When tetragonal SrSn3 (P4mm) is calculated with anisotropic Eliashberg theory in r²SCAN, the r2SCAN superconducting critical temperature from the anisotropic Eliashberg equations is 2.4 K. When orthorhombic ZnInPS (Pmn21) is calculated with HSE06, the enthalpy of formation is -0.60 eV atom⁻¹. When tetragonal PaRe2 (I41/amd) is calculated with PBEsol, at 300 K with vibrations, the V(300 K) from PBEsol including phonons is 18.32 Å³/atom. We ran HSE06 on monoclinic TeS2 (C2) and found that its calculated band gap Eg is 2.09 eV. When trigonal Na2Tl (P-3m1) is calculated with r2SCAN, the enthalpy of formation is -0.11 eV atom⁻¹. When LiPdBi (I4mm) is calculated with r²SCAN+rVV10, the net magnetic moment μ is 0.00 Bohr magnetons per atom. We ran r²SCAN+rVV10, averaged at 300 K on monoclinic Ca4GeS5 (P21/m) and found that its average effective mass of holes is 0.58 mₑ. When rhombohedral Tl5Se2 (R-3m) is calculated with PBEsol, the net magnetic moment μ is 0.00 Bohr magnetons per atom. We ran r²SCAN+rVV10 on NbS3-I (P-1) and found that its electron DOS mass is 1.21 mₑ, its minimum directional electron effective mass is 0.31 mₑ, its electron effective mass in the heaviest direction is 3.77 mₑ, its interband spacing to the next-higher band at the electron band edge is 0.21 eV, its DOS effective mass md* for holes is 5.50 mₑ and its hole effective mass in the lightest direction is 1.41 mₑ. When delta-Y2S3 (P21/m) is calculated with DD-r²SCANH with spin-orbit coupling, the minimum direct energy gap less the fundamental gap with the dielectric-dependent hybrid DD-r²SCANH is 0.00 eV. We ran r²SCAN, for the best-conducting or the mean polarisation on YMgPd2 (Fm-3m) (remark: above a zero of ε1 at 2.80 eV that is too damped to count) and found that its first plasmon energy Ep (best-conducting or mean polarisation) is 11.35 eV. When tetragonal CaPd2Si2 (I4/mmm) is calculated with r2SCAN, the atomic volume is 17.4 Å³/atom.